amorphous SiO2 with 4.1 OH/nm², bis(ethylcyclopentadienyl)ruthenium adsorbed on a full inhibitor layer of butylphosphonic acid (bound by BuPO3H2 + OH* → PC4H10O3* + H2O; 3.4 per nm²), surface cell area 1.45 nm²
functional: transition-state theory on HSE06-D3(BJ)//r2SCAN+rVV10
remark: not checked against measurements; one patch of a glass that a learned potential made; the slab has a lower form; with estimated vibrations
activation energy for molecular desorption from the Arrhenius equation at 250 °C: 0.64 eV
log10 of the first-order rate constant for molecular desorption in s⁻¹ at 150 °C: 10.6
log10 of the first-order rate constant for molecular desorption in s⁻¹ at 250 °C: 12.1
log10 of the first-order rate constant for molecular desorption in s⁻¹ at 350 °C: 13.1